[HSE06+BSE] Li9NSe3 (space group Pm-3m, cubic): reflectance R at λ = 589 nm = 17.36 %, n(589 nm) = 2.428
[r²SCAN] Ti2Co4GeAl (space group P4/mmm, tetragonal): reflectance R at λ = 589 nm = 52.49 %, n(589 nm) = 5.249, imaginary part of the refractive index at 589 nm = 2.267, n(193 nm) = 1.605, imaginary part of the refractive index at 193 nm = 2.111
[GGA-PBEsol] La2Cu2Au3 intermetallic (space group C2/m, monoclinic), at 1 GPa: reflectance R at λ = 589 nm = 55.32 %, n(589 nm) = 2.528, imaginary part of the refractive index at 589 nm = 3.191, n(193 nm) = 1.387, imaginary part of the refractive index at 193 nm = 1.986
[r²SCAN-L] MnPt6In intermetallic (space group P4/mmm, tetragonal): reflectance R at λ = 589 nm = 61.88 %, n(589 nm) = 3.745, imaginary part of the refractive index at 589 nm = 4.096, n(193 nm) = 1.588, imaginary part of the refractive index at 193 nm = 1.753
[mTASK] graphite (C) (space group P63/mmc), -0.75% uniaxial strain along [1-100]: reflectance R at λ = 589 nm = 25.60 %, n(589 nm) = 2.383, imaginary part of the refractive index at 589 nm = 1.170, n(193 nm) = 0.800, imaginary part of the refractive index at 193 nm = 1.046; vs expt.: unstrained C (graphite, P63/mmc): refractive index = 2.5 (at 589 nm)
[WC] Zr2Ta3Cr intermetallic (space group R-3m, rhombohedral), -1.2% uniaxial strain along [1-100]: reflectance R at λ = 589 nm = 62.33 %, n(589 nm) = 3.999, imaginary part of the refractive index at 589 nm = 4.181, n(193 nm) = 1.293, imaginary part of the refractive index at 193 nm = 2.673
[GGA-PBEsol] TaCo4Ti5 intermetallic (space group P4/mmm, tetragonal): reflectance R at λ = 589 nm = 54.01 %, n(589 nm) = 3.864, imaginary part of the refractive index at 589 nm = 3.154, n(193 nm) = 0.736, imaginary part of the refractive index at 193 nm = 2.304
[r²SCAN] cobalt boride CoB (space group Pnma, orthorhombic), +0.75% biaxial strain in the (100) plane: reflectance R at λ = 589 nm = 60.53 %, n(589 nm) = 3.091, imaginary part of the refractive index at 589 nm = 3.820, n(193 nm) = 2.112, imaginary part of the refractive index at 193 nm = 1.829
[GGA-PBEsol] Nb3TiC2N2 (space group P3m1, trigonal): reflectance R at λ = 589 nm = 43.30 %, n(589 nm) = 3.681, imaginary part of the refractive index at 589 nm = 2.015, n(193 nm) = 2.307, imaginary part of the refractive index at 193 nm = 2.232
[GGA-PBEsol] Ba2LiAg3Al4 intermetallic (space group P-4m2, tetragonal): reflectance R at λ = 589 nm = 61.15 %, n(589 nm) = 1.688, imaginary part of the refractive index at 589 nm = 3.186, n(193 nm) = 0.782, imaginary part of the refractive index at 193 nm = 1.581
[GGA-PBEsol] CdNiOS (space group P4/nmm, tetragonal): reflectance R at λ = 589 nm = 31.36 %, n(589 nm) = 1.897, imaginary part of the refractive index at 589 nm = 1.632, n(193 nm) = 1.619, imaginary part of the refractive index at 193 nm = 1.380
[rev-vdW-DF2] hafnium selenide HfSe3 (space group P21/m, monoclinic): reflectance R at λ = 589 nm = 34.02 %, n(589 nm) = 3.230, imaginary part of the refractive index at 589 nm = 1.300, n(193 nm) = 1.796, imaginary part of the refractive index at 193 nm = 2.262
[GGA-PBEsol] Au5Sn intermetallic (space group R32, rhombohedral), +1.5% shear strain between [0001] and [1-100]: reflectance R at λ = 589 nm = 69.19 %, n(589 nm) = 1.784, imaginary part of the refractive index at 589 nm = 3.925, n(193 nm) = 1.588, imaginary part of the refractive index at 193 nm = 1.745
[MS-PBEl] iron aluminum silicide Fe4AlSi3 (space group P4/mmm, tetragonal), -2.4% biaxial strain in the (100) plane: reflectance R at λ = 589 nm = 40.68 %, n(589 nm) = 3.883, imaginary part of the refractive index at 589 nm = 1.531, n(193 nm) = 3.203, imaginary part of the refractive index at 193 nm = 1.821
[GGA-PBEsol] nickel aluminum germanide Ni3AlGe2 (space group P4/mmm, tetragonal), at 2.5 GPa: reflectance R at λ = 589 nm = 47.03 %, n(589 nm) = 2.470, imaginary part of the refractive index at 589 nm = 2.571, n(193 nm) = 1.641, imaginary part of the refractive index at 193 nm = 2.781
[TASK] Pd12AuSn3 intermetallic (space group P4/mmm, tetragonal): reflectance R at λ = 589 nm = 62.64 %, n(589 nm) = 2.847, imaginary part of the refractive index at 589 nm = 3.960, n(193 nm) = 1.325, imaginary part of the refractive index at 193 nm = 1.644
[GGA-PBEsol] VNiGe (space group P-6m2): reflectance R at λ = 589 nm = 48.48 %, n(589 nm) = 3.649, n(193 nm) = 2.040, imaginary part of the refractive index at 193 nm = 2.458
[GGA-PBEsol] Al4GaN4As (space group I-4m2), +3% uniaxial strain along [001] (remark: doubtful): reflectance R at λ = 589 nm = 5.571 %, n(589 nm) = 1.567
[GGA-PBEsol] ordered Cd0.5Hg0.5Se0.75Te0.25 (space group P3m1, trigonal): reflectance R at λ = 589 nm = 29.04 %, n(589 nm) = 3.183, imaginary part of the refractive index at 589 nm = 0.666, n(193 nm) = 1.709, imaginary part of the refractive index at 193 nm = 2.010
[rev-vdW-DF2] As (space group Pm-3m, cubic) (remark: doubtful: the k-mesh, or the interpolation on it, may be too coarse): reflectance R at λ = 589 nm = 94.16 %, n(589 nm) = 0.708, imaginary part of the refractive index at 589 nm = 6.752, n(193 nm) = 2.246, imaginary part of the refractive index at 193 nm = 0.989; vs expt.: As (grey amorphous): refractive index = 3.35 (at 800 nm)
[r²SCAN] TiNi4Al5 intermetallic (space group P4/mmm, tetragonal): reflectance R at λ = 589 nm = 50.68 %, n(589 nm) = 2.363, imaginary part of the refractive index at 589 nm = 2.803, n(193 nm) = 1.750, imaginary part of the refractive index at 193 nm = 2.346
[r²SCAN] Pt5Cu intermetallic (space group Amm2, orthorhombic): reflectance R at λ = 589 nm = 70.05 %, n(589 nm) = 2.188, imaginary part of the refractive index at 589 nm = 4.366, n(193 nm) = 1.448, imaginary part of the refractive index at 193 nm = 1.413
[r²SCAN] Na2SnCl4I2 (space group I4/mmm, tetragonal): reflectance R at λ = 589 nm = 11.36 %, n(589 nm) = 2.017, imaginary part of the refractive index at 589 nm = 0.006, n(193 nm) = 2.165, imaginary part of the refractive index at 193 nm = 1.291
[r²SCAN] Mg3Lu4Ga intermetallic (space group P4/mmm, tetragonal), on the lattice of Mg3Y4Ga: reflectance R at λ = 589 nm = 58.49 %, n(589 nm) = 2.117, imaginary part of the refractive index at 589 nm = 3.268, n(193 nm) = 0.983, imaginary part of the refractive index at 193 nm = 1.944